Computed values

Crystal & Space group & Case & Method & Remark & Result \\
\hline
Co1 Ni2 Pt2 Si4(11$\bar{2}$0) surface & P3m1, no. 156 & film 3.9 angstroms in thickness & DFT-LDA & - & density of states N(E) averaged over approximately E$_{F}$ ± 0.2 eV 0.780 states/eV per atom \\
Ir4 Rh5 & I4/mmm, no. 139 & - & r2SCAN meta-GGA & - & density of states N(E) averaged over approximately E$_{F}$ ± 0.2 eV 0.997 states/eV per atom \\
Pd4AuSn & C2/m & (110) surface, 14.2 Å film & DFT-LDA & - & density of states N(E) averaged over approximately E$_{F}$ ± 0.2 eV 0.465 states/eV per atom \\
Cu1 Hf1 In1 Pd1(110) surface & F$\bar{4}$3m, no. 216 & film 11.3 angstroms in thickness & TM & - & density of states N(E) averaged over approximately E$_{F}$ ± 0.2 eV 0.569 states/eV per atom \\
Mo1 Nb2 Ni1(110) surface & P4/mmm, no. 123 & film 9.1 angstroms in thickness & HISS & doubtful & density of states N(E) averaged over approximately E$_{F}$ ± 0.2 eV 0.517 states/eV per atom \\
La2 Sr1 & I4/mmm, no. 139 & - & OFR2 & - & density of states N(E) averaged over approximately E$_{F}$ ± 0.2 eV 1.309 states/eV per atom; ⟨v$_{F}$⟩ 2.715 10⁵ m/s \\
Cu3 Ir1 Rh3(0001) surface & P6$_{3}$/m, no. 176 & film 8.6 angstroms in thickness & vdW-DF3-opt2 & - & density of states N(E) averaged over approximately E$_{F}$ ± 0.2 eV 1.214 states/eV per atom \\
Hf3 Zn2 & P4/mmm, no. 123 & - & vdW-DF2 & - & density of states N(E) averaged over approximately E$_{F}$ ± 0.2 eV 0.618 states/eV per atom \\
Ag3 Pt1 & C2/m, no. 12 & - & DFT (PBEsol) & - & density of states N(E) averaged over approximately E$_{F}$ ± 0.2 eV 0.352 states/eV per atom; ⟨v$_{F}$⟩ 8.206 10⁵ m/s; Voigt–Reuss–Hill shear modulus 45.08 GPa; Young's modulus (Voigt–Reuss–Hill average) 123.2 GPa; Hill-averaged Poisson ratio 0.366; polycrystalline P-wave velocity 3.999 km/s \\
AlB2-type VB2 & P6/mmm & (10-11) surface, 15.6 Å film & r2SCAN meta-GGA & - & density of states N(E) averaged over approximately E$_{F}$ ± 0.2 eV 0.354 states/eV per atom \\
Ca1 Mg3 Sr2 & - & slab model of the (110) surface, ≈9-Å-thick layer with the outermost Ca substituted by Ba, indices in the ordered crystal's lattice basis & optB86b-vdW & - & density of states N(E) averaged over approximately E$_{F}$ ± 0.2 eV 1.181 states/eV per atom \\
Nb2PdSi2 & P4/mbm & (100) surface, 9.6 Å film & r2SCAN meta-GGA & - & density of states N(E) averaged over approximately E$_{F}$ ± 0.2 eV 0.746 states/eV per atom \\
Ta5 W3(110) surface & P4/mmm, no. 123 & film 9.1 angstroms in thickness & r2SCAN+SOC & - & density of states N(E) averaged over approximately E$_{F}$ ± 0.2 eV 0.914 states/eV per atom \\
Nb1 Si6 Ta1 W1(100) surface & Fmm2, no. 42 & film 4.6 angstroms in thickness & HSE06 hybrid DFT & - & density of states N(E) averaged over approximately E$_{F}$ ± 0.2 eV 0.489 states/eV per atom \\
Al1 Mg2 Pd4 Y1(10$\bar{1}$0) surface & R$\bar{3}$m, no. 166 & film 3.9 angstroms in thickness & r2SCAN meta-GGA & doubtful & density of states N(E) averaged over approximately E$_{F}$ ± 0.2 eV 0.426 states/eV per atom \\
LaRuNAs & P4/nmm & - & DFT (PBEsol) & - & density of states N(E) averaged over approximately E$_{F}$ ± 0.2 eV 0.448 states/eV per atom; Voigt–Reuss–Hill shear modulus 75.36 GPa; Young's modulus (Voigt–Reuss–Hill average) 194.5 GPa; C$_{11}$ 224.6 GPa; C$_{12}$ 98.86 GPa; C$_{13}$ 114.2 GPa \\
MnFe7 & Cmmm & (100) surface, 4.2 Å film & HSE12s & - & density of states N(E) averaged over approximately E$_{F}$ ± 0.2 eV 0.180 states/eV per atom; spin polarization near the Fermi level 36.01 %; largest atomic spin magnetic moment 4.230 μ_B \\
TiSe2 & R-3m & sheet, 1 layer & r2SCAN meta-GGA & - & density of states N(E) averaged over approximately E$_{F}$ ± 0.2 eV 0.267 states/eV per atom \\
N1 Sn1 Zr3 & Cmcm, no. 63 & - & r2SCAN+rVV10 & - & density of states N(E) averaged over approximately E$_{F}$ ± 0.2 eV 0.414 states/eV per atom \\
In1 La3 Ru1(10$\bar{1}$0) surface & P6$_{3}$/mmc, no. 194 & film 19.5 angstroms in thickness & r2SCAN meta-GGA & - & density of states N(E) averaged over approximately E$_{F}$ ± 0.2 eV 0.668 states/eV per atom \\
Ga1 Mg3(11$\bar{2}$0) surface & P$\bar{6}$m2, no. 187 & film 9.5 angstroms in thickness & DFT-LDA & doubtful & density of states N(E) averaged over approximately E$_{F}$ ± 0.2 eV 0.428 states/eV per atom \\
Mo1 Ta5(010) surface & Cmmm, no. 65 & film 13.8 angstroms in thickness & r2SCAN meta-GGA & - & density of states N(E) averaged over approximately E$_{F}$ ± 0.2 eV 1.184 states/eV per atom \\
Sc2Pt5Zn & - & (100) film, about 8 Å thick (on the ordered crystal's own axes), with Ir for the outermost Pt & r2SCAN meta-GGA & - & density of states N(E) averaged over approximately E$_{F}$ ± 0.2 eV 0.484 states/eV per atom \\
Ga3 Ni1 Rh2 Zr3(10$\bar{1}$0) surface & P$\bar{6}$2m, no. 189 & film 12.3 angstroms in thickness & r2SCAN meta-GGA & - & density of states N(E) averaged over approximately E$_{F}$ ± 0.2 eV 0.582 states/eV per atom \\
Ir2 O6 Y1 & - & slab model of the (11$\bar{2}$0) surface, ≈10-Å-thick layer with the outermost O substituted by C, indices in the ordered crystal's lattice basis & MS-B86bl & - & density of states N(E) averaged over approximately E$_{F}$ ± 0.2 eV 0.422 states/eV per atom \\
Ni3 Sb2 Sn2(010) surface & Cm, no. 8 & film 10.1 angstroms in thickness & DFT (PBEsol) & - & density of states N(E) averaged over approximately E$_{F}$ ± 0.2 eV 0.524 states/eV per atom \\
La1 Mg1 Pd1 Si2(100) surface & I$\bar{4}$m2, no. 119 & film 12.5 angstroms in thickness & TASK & doubtful & density of states N(E) averaged over approximately E$_{F}$ ± 0.2 eV 0.279 states/eV per atom \\
Al2 Cu3 Hf2 Ni1(11$\bar{2}$0) surface & P3m1, no. 156 & film 10.4 angstroms in thickness & r2SCAN+rVV10 & - & density of states N(E) averaged over approximately E$_{F}$ ± 0.2 eV 0.536 states/eV per atom \\
Ag2 Au4 Pd5(100) surface & P$\bar{1}$, no. 2 & film 14.3 angstroms in thickness & r2SCAN+SOC & - & density of states N(E) averaged over approximately E$_{F}$ ± 0.2 eV 0.456 states/eV per atom \\
Hf2 Ru1 Si2(100) surface & P4/mbm, no. 127 & film 12.5 angstroms in thickness & TM & - & density of states N(E) averaged over approximately E$_{F}$ ± 0.2 eV 0.565 states/eV per atom \\
Mn3Ge & Pm-3m & (311) surface, 6.5 Å film & DFT (PBEsol) & doubtful & density of states N(E) averaged over approximately E$_{F}$ ± 0.2 eV 0.862 states/eV per atom; spin polarization near the Fermi level 3.67 %; largest atomic spin magnetic moment 3.087 μ_B \\
Fe5 Ga1(010) surface & C2/m, no. 12 & film 8.0 angstroms in thickness & HSE06 hybrid DFT & - & density of states N(E) averaged over approximately E$_{F}$ ± 0.2 eV 0.328 states/eV per atom; spin polarization near the Fermi level -31.28 %; largest atomic spin magnetic moment 3.171 μ_B \\